When N2O* → N2* + O* on Ru(0001) already carrying 7.9 × 10¹⁴ CO/cm² (periodic surface cell of 1.02 square nanometres) is calculated with RPBE//rev-vdW-DF2 (remark: the reactant is unbound in this method, so this means little), the forward activation barrier from the adsorbed reactant is 0.54 eV.